{"formula": "sinoite (disilicon dinitride oxide)", "case": "Al substituting for Si neighboring P substituting for Si", "xc": "r2SCAN", "charge-state transition level (1+/0) referenced to the VBM [eV]": -0.14, "charge-state transition level (0/2-) referenced to the VBM [eV]": 4.67}